First-principles data

HfPtAl(10-10) slab [P-62m, no. 189], 18.4-Å-thick slab | vdW-DF2 | density of states within about 0.2 eV of the Fermi energy: 0.508 states/eV per atom